DFT results

compound  system  theory  remark  result
Si(111):F with one F on every top-layer Si atom, plus 3.5 adsorbed F per nm²  reaction HF(g) → F(surface) + 1/2 H2(g), 1.15 nm² cell  HSE06//r2SCAN+rVV10  r2SCAN+rVV10 missed its lab check on metals; a rebuilt layer, which a real surface needn't reach  average ΔE of reaction over the coverage range from zero to the present coverage -0.74 eV
originally adsorbate-free Ge(100) with buckled dimer rows in p(2×2) order, with 4.7 I nm⁻² added by adsorption  reaction 1/2 I2(g) → I(surface), 1.28 nm² cell  r2SCAN+rVV10  this method missed its lab check on metals  average ΔE of reaction over the coverage range from zero to the present coverage -1.65 eV; average reaction energy from 3.1 per nm² to this coverage -1.57 eV